First-principles data

B19 WIr (Pmma), (001) surface, 14.6 Å film by GGA-PBEsol (remark: doubtful: it includes the strain energy of another functional's geometry) => γ_surf 2.84 J/m^2
Sc2Ni2In (P4/mbm), (100) facet, 7.1-Å-thick slab by GGA-PBE (remark: doubtful: it includes the strain energy of another functional's geometry) => γ_surf 1.47 J/m^2
Ga2AlAs3 (Imm2), (100) facet, 4.1-Å-thick slab by PBEsol+D3(BJ) (remark: doubtful: it includes the strain energy of another functional's geometry) => γ_surf 0.85 J/m^2
PtSeTe (P-3m1), (11-20) facet, 3.9-Å-thick slab by GGA-PBE => γ_surf 0.40 J/m^2
NbTiO4 (Cmmm), (010) facet, 3.4-Å-thick slab by GGA-PBE => γ_surf 0.93 J/m^2
B20 NiSi (P213), (001) surface, 8.9 Å film by GGA-PBE (remark: doubtful: it includes the strain energy of another functional's geometry) => γ_surf 0.74 J/m^2
ZrTiN (Cmmm), (010) facet, 15.4-Å-thick slab by PET-OMAD-S (machine-learned potential) => γ_surf 2.35 J/m^2
Mn2Sb (P4/nmm), (100) facet, 7.7-Å-thick slab by GGA-PBEsol (remark: not the ground state) => γ_surf 1.40 J/m^2
LaNiC2 (Amm2), (010) facet, 4.6-Å-thick slab by GGA-PBE => γ_surf 1.53 J/m^2
FeB-type TiB, (001) facet, 4.5-Å-thick slab by r²SCAN (remark: doubtful: it includes the strain energy of another functional's geometry) => γ_surf 3.19 J/m^2
TiAl (Pmmm), (110) facet, 4.7-Å-thick slab by MACE-MPA-0 (machine-learned potential) => γ_surf 1.26 J/m^2
YVAl6 (I4mm), (100) facet, 8.0-Å-thick slab by PET-OMat-S (machine-learned potential) => γ_surf 1.15 J/m^2
wurtzite MgSe (P63mc), (11-20) surface, 4.2 Å film by revTPSS (remark: doubtful: it includes the strain energy of another functional's geometry) => γ_surf 0.41 J/m^2
FeCu4Al5 (P4/mmm), (101) surface, 11.5 Å film by LDA (remark: doubtful: it includes the strain energy of another functional's geometry) => γ_surf 1.92 J/m^2
ferroelectric orthorhombic ZrO2, (100) facet, 10.5-Å-thick slab by GGA-PBEsol => γ_surf 1.41 J/m^2; vs experiment: ZrO2 (monoclinic, P21/c): mean surface energy = 3.4 J/m² (surface enthalpy, anhydrous surface, averaged over facets, calorimetry on nanoparticles)
AgInSe2 (P3m1), (11-20) facet, 4.3-Å-thick slab by MACE-MPA-0 (machine-learned potential) => γ_surf 0.17 J/m^2
Si2CGe (P3m1), (11-20) surface, 6.9 Å film by r²SCAN => γ_surf 0.42 J/m^2
YInN2 (P4/mmm), (110) surface, 7.2 Å film by GGA-PBEsol => γ_surf 0.95 J/m^2
Sc2InN3 (P-3m1), (10-10) facet, 8.5-Å-thick slab by GGA-PBEsol (remark: doubtful: it includes the strain energy of another functional's geometry) => γ_surf 2.85 J/m^2
Fe2RhCo (P4/mmm), (110) facet, 4.1-Å-thick slab by PW91 (remark: doubtful: it includes the strain energy of another functional's geometry) => γ_surf 2.23 J/m^2
body-centered tetragonal In, (100) facet, 11.5-Å-thick slab by r²SCAN => γ_surf 0.47 J/m^2; vs experiment: In (I4/mmm): mean surface energy = 0.674 J/m² (high temperature, near melting point)
Sc2AlN3 (Immm), (001) facet, 4.6-Å-thick slab by GGA-PBE => γ_surf 2.93 J/m^2
ordered In0.5Ga0.5N (Pmc2_1), (010) facet, 5.9-Å-thick slab by GGA-PBE => γ_surf 1.27 J/m^2
MgZn2SeTe2 (Imm2), (100) facet, 4.3-Å-thick slab by PET-OMAD-S (machine-learned potential) => γ_surf 0.28 J/m^2